With r2SCAN-D4//ωB97X-D3(BJ), we obtain for the gas-phase protolysis MoCp2Cl2 + HI → MoCpCl2I + CpH (remark: the same calculation in ωB97M-V missed its lab check on activation energies) a ΔH_TS (T = 298 K, triplet, step 2/2, rel. to separated reactants) of 112.3 kJ mol⁻¹.